Simulation summary

quartz (silica) (No. 154), Sn-for-Si substitution next to the O vacancy, charge -1, spin 1/2, about C1 symmetry, nucleus: O with 2 Si at 1.61 to 1.64 Å, 3.66 Å from the atom with the most spin by hybrid DFT (HSE06) -> PAW-sphere p spin population of the atom 0.012 electrons